We ran DFT-r2SCAN on an O atom (bonded to 1 In, 1 Ga and 1 Zn; 2.84 Å from the defect) at an O vacancy (charge 0; the missing O was bonded to 1 In, 2 Ga and 1 Zn; nearest metals Ga at 1.5 Å, Ga at 1.7 Å, Zn at 2.2 Å, In at 2.4 Å and Ga at 3.5 Å) in non-crystalline InGaZnO4 (remark: such values missed their lab check; a learned potential made the glass) and found that its ¹⁷O quadrupolar coupling constant C_Q is 5.46 MHz and its electric field gradient asymmetry parameter is 0.60.